BaPbSn$_{2}$O$_{6}$ [No. 123] | HSE06@PBE | calculated VBM–CBM gap: 2.9 eV
Pb$_{6}$SeTe$_{5}$ [No. 12] | DFT (PBEsol) (remark: doubtful: it includes the strain energy of another functional's geometry) | formation enthalpy: -0.4 eV per atom
As2SeTe2, sheet | HSEsol (remark: doubtful) | calculated direct gap E$_{g}$,dir: 1.421 eV
ordered TiGe$_{0.5}$Si$_{1.5}$ [No. 13], +3% isotropic strain within the (001) plane | DFT (PBEsol) | calculated VBM–CBM gap: 0.0 eV